compound & symmetry & case & functional & remark & ΔE$_{f}$ [eV] \\
\hline
Hf$_{3}$ZrO$_{8}$ & I-42m, tetragonal & neutral point defect V$_\text{O}$ (4-fold site), 24-atom cell, from the pure elements & revPBE & doubtful: it includes the strain energy of another functional's geometry & 5.6 \\
CaAg & Cmcm, orthorhombic & neutral point defect V$_\text{Ca}$, 24-atom cell, Ca-rich & PBE & - & 1.9 \\
tetragonal yttrium dicarbide & I4/mmm, tetragonal & neutral point defect V$_\text{Y}$, 24-atom cell, C-rich & r2SCAN & - & 3.6 \\
tetragonal tin monoxide & - & neutral point defect V$_\text{Sn}$, under -0.75% of biaxial strain in the (001) plane, 32-atom cell, O-rich & vdW-DF & doubtful: it includes the strain energy of another functional's geometry & -0.4 \\
HfNbW2C3 & R3m, no. 160 & neutral niobium vacancy, 28-atom supercell, elemental reference states & r2SCAN & - & 4.8 \\
Os$_{4}$Cd$_{3}$Si$_{3}$ & C2/m, monoclinic & neutral point defect V$_\text{Si}$ (next to 2 Cd, 5 Os and 5 Si), 30-atom cell, from the pure elements & PET-MAD-S 1.6 (machine-learned potential) & - & 3.0 \\
Sc2SeTe2 & - & neutral Te vacancy (6-fold site) in a sheet, 35-atom cell, from the pure elements & PBE & doubtful: it includes the strain energy of another functional's geometry & 3.2 \\
6H-zinc sulfide & P6$_{3}$mc, hexagonal & neutral point defect S$_\text{i}$, 36-atom cell, Zn-rich & PET-MAD-S 1.6 (machine-learned potential) & - & 4.4 \\
zinc-blende indium antimonide & - & neutral point defect In$_\text{Sb}$, 32-atom cell, Sb-rich & PET-OMat-S (machine-learned potential) & - & 1.5 \\
VTaNbC$_{3}$ & P3m1, trigonal & neutral vanadium on the Nb site, 24-atom cell, from the pure elements & PBEsol & - & 0.4 \\
Sr4MgZnN4 & Cmmm & neutral N vacancy (next to 1 Mg), 30-atom cell, from the pure elements & PET-OMat-S (machine-learned potential) & - & 0.9 \\
InGa$_{3}$S$_{4}$ & P3m1, trigonal & neutral point defect V$_\text{Ga}$ (site 1 of 3), 32-atom cell, from the pure elements & PBE+D3(BJ) & - & 3.4 \\
Sc$_{6}$AlInN$_{8}$ & P2/m, monoclinic & neutral point defect H$_\text{i}$, 32-atom cell, from the pure elements & PET-OMat-S (machine-learned potential) & - & 1.0 \\
Si$_{3}$Ge$_{3}$N$_{8}$ & R3, rhombohedral & neutral point defect Ge$_\text{Si}$, 28-atom cell, from the pure elements & LAK & doubtful: it includes the strain energy of another functional's geometry & 2.3 \\
BiInSe3 & - & neutral In-on-Bi antisite in a sheet, 35-atom cell, from the pure elements & MACE-MPA-0 (machine-learned potential) & - & -0.3 \\
KCuNb$_{2}$O$_{6}$ & R32, rhombohedral & neutral point defect V$_\text{K}$, 40-atom cell, from the pure elements & PBE & - & 2.3 \\
chalcopyrite CdGeAs2 & I-42d & neutral Cd vacancy, 32-atom cell, from the pure elements & PBEsol & - & 1.9 \\
InTe (indium monotelluride) & P6$_{3}$/mmc, hexagonal & neutral point defect V$_\text{In}$, 32-atom cell, Te-rich & PBE+D3(BJ) & - & 1.3 \\
NbP (niobium phosphide) & I4$_{1}$md, tetragonal & neutral point defect Nb$_\text{i}$, 36-atom cell, P-rich & PET-MAD-S 1.6 (machine-learned potential) & - & 8.3 \\
In$_{3}$GaP$_{4}$ & Amm2, orthorhombic & neutral point defect V$_\text{P}$ (next to 1 Ga and 3 In), 32-atom cell, from the pure elements & PBEsol & - & 2.4 \\
GaAl$_{5}$P$_{3}$As$_{3}$ & P3m1, trigonal & neutral point defect Ga$_\text{Al}$ (site 3 of 5), 48-atom cell, from the pure elements & r2SCAN & - & 0.4 \\
Ba2Sr2MoRuO8 & Amm2 & neutral O vacancy (site 2 of 5), 28-atom cell, from the pure elements & r2SCAN & doubtful: it includes the strain energy of another functional's geometry & 5.4 \\
ZrSnC$_{2}$ & P3m1, trigonal & neutral point defect V$_\text{C}$ (site 4 of 8), 48-atom cell, from the pure elements & SevenNet-l3i5+D3(BJ) (machine-learned potential) & - & 1.4 \\
K$_{2}$Ga$_{3}$ & I4/mmm, tetragonal & neutral point defect V$_\text{Ga}$ (4-fold site), 30-atom cell, K-rich & PET-OMAD-S (machine-learned potential) & - & 0.7 \\